Simulation summary

zinc-blende GaAs (space group F-43m), Sn on Ga's site next to interstitial H, charge 0, C3v symmetry, local vibrational mode: the 2nd highest of 2, a bend or wag of H across its bond to Sn, 2-fold degenerate
functional: r2SCAN meta-GGA
proportion of the vibrational mode's kinetic energy localised on the hydrogen of the defect: 0.99

polar orthorhombic (Pca21) HfO2 with La on 6.25% of the cation sites and compensating vacancies on 1.56% of the O sites, (001) film, biaxial strain ε = +1%, one quasi-random cation arrangement in a Hf30La2O63 cell
functional: DFT-LDA
remark: not checked against measurements
theoretical band gap (counting any defect levels): 3.5 eV

gas-phase reaction [Zn(vinyl)2]2 → 2 Zn(vinyl)2
functional: ωB97M(2)//PBE0-D3(BJ)
remark: not checked against measurements; the dimer is a loose pair
dissociation enthalpy (T = 298 K): 45.5 kJ/mol

Cd2SrGe2 (space group No. 139), geometry optimized at the r²SCAN level
functional: LAK
G/A (ballistic) across (001): 0.399 ×10¹⁵ S/m²
G/A (ballistic) across (100): 0.286 ×10¹⁵ S/m²
G/A (ballistic) across (110): 0.299 ×10¹⁵ S/m²
G/A (ballistic) across (101): 0.309 ×10¹⁵ S/m²
G/A (ballistic) across (111): 0.309 ×10¹⁵ S/m²

noncrystalline SiO2 surface with 4.1 OH per 100 Å², etch step (*O)3SiF + HF(g) + iPrOH(g) → (*O)2SiF2 + *OH + CH3(CH(CH3)(OH))(g) (HF breaking the Si-O back bond, with iPrOH as the proton's relay), cleavage of the 1.61 Å bond of the Si initially coordinated by F at 1.58 Å and O at 1.60, 1.61 and 1.63 Å, cell area 1.45 nm²
functional: RPBE//r²SCAN+rVV10
remark: not checked against measurements; one patch of a glass that a learned potential made; one site of one small amorphous model; the reference surface relaxed to a lower form; the surface is metastable, as it has a lower form
total adsorption energy of the two co-adsorbed reactants (negative for exothermic adsorption): -0.21 eV
ΔE (separated reactants → separated products): -1.32 eV
reaction energy from separated reactants to adsorbed products: -1.47 eV
desorption energy E_des of the volatile product: 0.15 eV

substitutional F at the O site in a-InGaZnO with In:Ga:Zn = 3:1:1, original local environment of the O site: 1 Ga at 1.86 Å, 1 Zn at 2.06 Å, 2 In at 2.34 and 2.48 Å
functional: r2SCAN meta-GGA
remark: a learned potential made the glass; not checked against measurements; one site in one model
energy change on filling the oxygen vacancy from ½F2 (charge 0 before and +1 after, Fermi level at the conduction band edge, negative if favourable): -5.44 eV
energy change on filling the oxygen vacancy from ½F2 (charge +2 before and +1 after, Fermi level at the conduction band edge, negative if favourable): -3.42 eV

Ti (space group P63/mmc), in tension along [2-1-10], other stresses relaxed
functional: RPBE
remark: in r2SCAN the structure is unstable, or nearly so, even before it's strained; sensitive to the electronic smearing
true stress in tension at 1% strain: 1.15 GPa
true stress in tension at 2.5% strain: 2.61 GPa
true stress in tension at 5% strain: 3.88 GPa
true stress in tension at 6.2% strain: 3.99 GPa
true stress in tension at 7.5% strain: 3.94 GPa
true stress in tension at 10% strain: 3.78 GPa

intermediate species in the vapor-phase ligand exchange of IrF6 with SiCl4 producing IrClF5 and SiCl3F, quartet, whose only reacting bonds are the old Ir-F and the new Si-F
functional: PW6B95-D3(BJ)//ωB97X-D3(BJ)
remark: not checked against measurements; strong spin-orbit coupling is left out
ΔH_298 with respect to the isolated reactants: 46.3 kJ/mol

EtCOOH adsorbed on bare cubic TaN(100), distorted, coverage 0.65 per nm², intact
functional: rev-vdW-DF2
remark: the thin slab distorts; the surface is metastable, as it has a lower form; at best metastable, as a reacted form is lower in r2SCAN+rVV10
shortest bond length between an O atom of the adsorbate and an Ta atom of the surface: 2.10 Å

a-Si3N4 surface bearing 4.3 NH2 groups and 4.3 NH groups per nm², reaction CHO2* + H* → H2 + CO2* at a full inhibitor layer of HCOOH (bound by HCOOH + NH2* → CHO2* + NH3; 4.3 per nm²), simulation cell cross-section 1.16 nm²
functional: transition-state theory on r²SCAN+rVV10
remark: this method missed its lab check on layers' densities and losses; its edge-sharing tetrahedra may be unusually reactive; one patch of a glass that a learned potential made; the slab has a lower form
forward activation energy from the Arrhenius equation at 250 °C: 3.51 eV
common logarithm of the preexponential factor (in s⁻¹) of the forward rate constant at 250 °C: 13.6
decadic logarithm of the rate constant for the forward step in s⁻¹ at 250 °C: -20.2
log10 of the back-reaction rate constant in s⁻¹ at 250 °C: 6.0

4H-carborundum, Cr replacing Si, at the 2b Wyckoff position with 4 C nearest neighbours, average distance 1.89 Å
functional: G₀W₀@r²SCAN + r²SCAN relaxation energies
remark: less sure for a partly filled d or f shell; a charge may not be stable; the host's gap may be too narrow; not converged with the cell's size; not checked against measurements
trap level E_t − E_v (+2/+1): 0.22 eV

gaseous SiHCl2Br, name: bromodichlorosilane
functional: r²SCAN-D4//ωB97X-D3(BJ)
remark: this method's mean absolute error is over its lab check's limit
vertical ionization potential: 10.73 eV

an N dangling bond (backed by two Ga and one Al) with added H near the interface of SiO2 on the polar faces of Al0.25Ga0.75N, 1.1 Å into the Al0.25Ga0.75N from interface 2, the N face, (000-1), of Al0.25Ga0.75N against SiO2
functional: HSE06 hybrid DFT
remark: one site in one model; a lower structure may be missing; not checked against measurements
ΔE_rxn for passivation at E_F = (E_C + E_V)/2 of Al0.25Ga0.75N (molecular H2 reservoir, negative = exothermic): -2.59 eV

non-crystalline In–Ga–Zn oxide with [In]:[Ga]:[Zn] = 2:1:3, In atom (bonded to 6 O; 2.74 Å from the defect) (the higher in coupling of 2 such) at interstitial H (charge -1; as a hydroxyl; nearest metals Zn at 2.4 Å, Ga at 2.5 Å, In at 2.7 Å, In at 2.7 Å and In at 2.7 Å)
functional: r2SCAN meta-GGA
remark: such values missed their lab check, which had only other elements; a learned potential made the glass; metals trap two of the electrons, and in HSE06 such forms are almost never as stable as charge +1; includes a lasting rearrangement of the glass
QCC C_Q for In-115: 117 MHz
asymmetry parameter η of the electric field gradient tensor: 0.75

Cl substituting for S in free-standing monolayer GaS
functional: HSE06 hybrid DFT
remark: such sites, shapes and spins missed their lab check
net spin magnetic moment (q = -1): 0.0 μ_B
distance from Cl to the nearest Ga atom, charge state q = -1: 2.25 Å
atomic charge of Cl by Bader partitioning, total charge -1: -0.64 e

otherwise H-covered Si(001) with a (2×1) reconstruction, reaction GeH4(g) → GeH3* + H* (dissociative adsorption; GeH3 goes to the Ge atom and H to the Si atom) at the two atoms of one dimer (bare Si and bare Ge), periodic surface cell, 2.36 nm²
functional: rev-vdW-DF2//r²SCAN+rVV10
remark: not checked against measurements
adsorption energy before reaction, E(adsorbed) − E(separated): -0.36 eV
energy of the product relative to the separated reactants: -1.99 eV

zinc monoselenide (ZnSe), relaxation time approximation (RTA), T = 300 K
functional: HSE06 (partly with r²SCAN force constants) + Boltzmann transport (3- and 4-phonon and isotope scattering)
Λ_ph at 10% cumulative κ_ph: 14 nm
Λ_ph at 50% cumulative κ_ph: 96 nm
Λ_ph at 90% cumulative κ_ph: 1300 nm

one Li atom on defect-free freestanding single-layer 1H-MoS2, landing site, 81 atoms in the sheet supercell
functional: HSE06+rVV10 on r²SCAN+rVV10 geometries
remark: the spin state depends on the k-mesh
E_HOMO vs. vacuum level on the side with the atom: -4.09 eV
E_LUMO vs. vacuum level on the side with the atom: -3.80 eV

A15 SnMo3 (space group No. 223), J ∥ [001] on (110), single crystal, Fuchs-Sondheimer-type diffuse surfaces with p = 0
functional: r²SCAN + a Boltzmann size-effect model
remark: not checked against measurements; its bulk resistivity comes from a calculation that missed its lab check
ρ_film (5 nm, 295 K): 27.1 uOhm cm
ρ_film (10 nm, 295 K): 22.3 uOhm cm
ρ_film (20 nm, 295 K): 19.8 uOhm cm

gas-phase dissociative electron attachment e⁻ + MoMe(CO)3 → Mo(CO)3⁻ + CH3
functional: r²SCAN-D4//ωB97X-D3(BJ)
remark: not checked against measurements
thermochemical onset at 0 K: 0.27 eV

bare rutile TiO2(110), ordered monolayer of the phosphonic acid C12H27O3P (R-PO(OH)2 → RPO3H* + H*, R = dodecyl, H* on a surface anion)
functional: optB88-vdW on rev-vdW-DF2 geometries
remark: not checked against measurements; sensitive to the slab's thickness; a small difference, which magnifies errors; at one density or more, not every molecule is bonded to the surface; at one density or more, protons moved, so the layer isn't quite the equation's product
reaction energy ΔE_r per molecule inserted into the monolayer (from 3.49 to 5.23 molecules/nm², negative if downhill): -2.4 eV

La4RuCd (space group F-43m), r2SCAN structure
functional: DFT (PBEsol)
ρ₀λ product (constant mean free path approximation): 42.2 ×10⁻¹⁶ Ω m²

Zn-Ti co-doped wurtzite Al0.67Sc0.33N with 4.17% Zn and 4.17% Ti on the cation sites, zero stress, one Al28Sc16Ti2Zn2N48 special quasirandom structure (SQS), single-domain
functional: HSE06 hybrid DFT
remark: the same calculation in r2SCAN+rVV10 missed its lab check
33 component of the piezoelectric strain tensor d: 27.0 pm/V
31 component of the piezoelectric strain tensor d: -9.5 pm/V
15 component of the piezoelectric strain tensor d: -2.1 pm/V
d33,f with in-plane substrate clamping, along c: 13.84 pm/V

clean (110) surface of molybdenum, surface Mo atom (bonded to H and 10 Mo, and to C and Ru of the adsorbate; 0.1 Å above the adsorbate-free surface's top heavy atom) beside intact adsorbed (2,4-dimethylpentadienyl)(ethylcyclopentadienyl)ruthenium, adsorbed at an areal density of 0.89/nm²
functional: r²SCAN ΔSCF on r²SCAN+rVV10 geometries
remark: its lab check passed, but had no case like this; partly dissociated, with a bond stretched by over 18%
binding energy E_b of the molybdenum 3d5/2 level with respect to the Fermi energy after calibration to one experimental line: 227.74 eV
E_B(Mo 3d5/2) − E_B(substrate Mo 3d5/2): -0.15 eV
initial-state contribution to the Mo 3d5/2 core-level shift relative to the substrate peak: -0.03 eV
final-state contribution to the Mo 3d5/2 core-level shift relative to the substrate peak: -0.12 eV